compound & case & theory & remark & result \\
\hline
the reaction Rh(acac)(CO)2* → Rh(acac)(CO)* + CO* on Rh(111) precovered with 5.1 H per nm² & 1.57 nm² cell, acac: acetylacetonate & harmonic transition-state theory on RPBE//rev-vdW-DF2 & may be too fast, as any rise to the separated fragments isn't counted & log₁₀ of the forward rate constant kf (s⁻¹) at 200 °C 10.2; log₁₀ of the forward rate constant kf (s⁻¹) at 300 °C 10.7; log₁₀ of the forward rate constant kf (s⁻¹) at 400 °C 11.1; log10(reaction probability per collision from the gas) at 300 °C, site blocking by the layer ignored -2.6 \\
the reaction Mo(N(CH3)2)3N* → Mo(N(CH3)2)2N* + N(CH3)2* on Mo/N-terminated β-Mo2N(001) & - & harmonic transition-state theory on optB88-vdW//rev-vdW-DF2 & the same calculation in rev-vdW-DF2 missed its lab check on barriers & log₁₀ of the forward rate constant kf (s⁻¹) at 200 °C 6.5; log₁₀ of the forward rate constant kf (s⁻¹) at 300 °C 7.7; log₁₀ of the forward rate constant kf (s⁻¹) at 400 °C 8.5; log10 of the reverse rate constant in s⁻¹ at 300 °C, per site at unit coverages 6.6 \\
reaction Mo((CH3)3CN)2Cl2* + Zn* → Mo((CH3)3CN)2Cl* + ZnCl* on Mo(110) & - & harmonic transition-state theory on r2SCAN+rVV10//rev-vdW-DF2 & the same calculation in rev-vdW-DF2 missed its lab check on barriers & log10 of the forward reaction rate per site in s⁻¹ at unit coverages and 200 °C 7.1; log10 of the forward reaction rate per site in s⁻¹ at unit coverages and 300 °C 8.2; log10 of the forward reaction rate per site in s⁻¹ at unit coverages and 400 °C 9.0; log10 of the reverse rate constant in s⁻¹ at 300 °C, per site at unit coverages 11.5 \\
reaction of adsorbed cyclo[C(CH2CH3)(O)CHCHCHCHCH] with adsorbed O to adsorbed cyclo[C(CH2CH3)(O)CHCCHCHCH] and OH on Ru(0001) & - & harmonic transition-state theory on rev-vdW-DF2 & this method missed its lab check on barriers & log10 of the forward reaction rate per site in s⁻¹ at unit coverages and 200 °C -3.6; log10 of the forward reaction rate per site in s⁻¹ at unit coverages and 300 °C -0.7; log10 of the forward reaction rate per site in s⁻¹ at unit coverages and 400 °C 1.4; log10 of the reverse rate constant in s⁻¹ at 300 °C, per site at unit coverages 7.3 \\
surface reaction CH3NCH_ads → CH3N_ads + CH_ads on RuAl(100), Al termination & - & harmonic transition-state theory on RPBE//rev-vdW-DF2 & - & log₁₀ of the forward rate constant kf (s⁻¹) at 200 °C -3.3; log₁₀ of the forward rate constant kf (s⁻¹) at 300 °C -0.3; log₁₀ of the forward rate constant kf (s⁻¹) at 400 °C 1.8; log10 of the reverse rate constant in s⁻¹ at 300 °C, per site at unit coverages 6.5 \\
surface reaction AlH(CH3)2Cl_ads → AlH(CH3)2_ads + Cl_ads on IrAl(110), Al/Ir termination & - & harmonic transition-state theory on rev-vdW-DF2 & this method missed its lab check on barriers; a bond is so stretched that an adsorbate may be little more than its pieces & log₁₀ of the forward rate constant kf (s⁻¹) at 200 °C 9.5; log₁₀ of the forward rate constant kf (s⁻¹) at 300 °C 10.1; log₁₀ of the forward rate constant kf (s⁻¹) at 400 °C 10.6; log10 of the reverse rate constant in s⁻¹ at 300 °C, per site at unit coverages 10.0 \\
reaction AlH(acac)* → Al(acac)* + H* on Ir(111) & acac: acetylacetonate & harmonic transition-state theory on r2SCAN+rVV10//rev-vdW-DF2 & the same calculation in rev-vdW-DF2 missed its lab check on barriers; a stray imaginary mode, so a lower structure may lie near; no saddle was found on the path & log₁₀ of the forward rate constant kf (s⁻¹) at 200 °C 12.0; log₁₀ of the forward rate constant kf (s⁻¹) at 300 °C 12.3; log₁₀ of the forward rate constant kf (s⁻¹) at 400 °C 12.6; log10 of the reverse rate constant in s⁻¹ at 300 °C, per site at unit coverages 13.1 \\
loss of one F atom from adsorbed MoF3 to the surface, forming MoF2* and F*, on Si-terminated MoSi2(112) in the tetragonal phase & - & harmonic transition-state theory on optB88-vdW//rev-vdW-DF2 & the same calculation in rev-vdW-DF2 missed its lab check on barriers; further bonds break past the saddle & log₁₀ of the forward rate constant kf (s⁻¹) at 200 °C 12.5; log₁₀ of the forward rate constant kf (s⁻¹) at 300 °C 12.6; log₁₀ of the forward rate constant kf (s⁻¹) at 400 °C 12.7 \\